NdCsS2 (P63/mmc) by PBEsol -> maximum site-projected spin moment 2.910 μB
Mo2CaO4 (I41/amd) by PBEsol -> mean atomic volume 11 Å3/atom